First-principles data

TASK run on Sn on Ga's site with added H near the interface of amorphous SiO2 on β-Ga2O3(-201), 2.6 Å into the β-Ga2O3 from interface 1 (remark: one site in one model; a metastable level in HSE06; its depth differs with its charge; the same calculation in HSE06 missed its lab check) finished: charge transition level (CTL) +2/+1 with the β-Ga2O3 VBM set to zero = 3.04 eV
TASK run on O interstitial near the a-Al2O3/β-Ga2O3(-201) interface, 3.1 Å into the amorphous Al2O3 from interface 1, bonded to 2 Al + 1 O at charge +2, bonded to 3 Al at charge -2 (remark: one site in one model; its depth differs with its charge; the same calculation in HSE06 missed its lab check) finished: charge transition level (CTL) +1/0 with the β-Ga2O3 VBM set to zero = 1.41 eV